- B_Si at a Si dangling-bond site backed by three Si atoms near the Si(001)/HfO2 interface, depth 0.6 Å in the Si, upper (001) face against HfO2, interface 1: r²SCAN (remark: one site in one model; shallow levels aren't counted) stable charge with the Fermi level at the VBM of Si 0.00 e, stable charge with the Fermi level at the CBM of Si -1 e
- •N=Si2 center near the interface of Si2N2O on Si(001), 0.4 Å deep in a-Si2N2O, measured from interface 1: r²SCAN (remark: one site in one model; shallow levels aren't counted; the defect moves or rebonds away from this site) stable charge with the Fermi level at the VBM of Si 1 e, stable charge with the Fermi level at the CBM of Si 0.00 e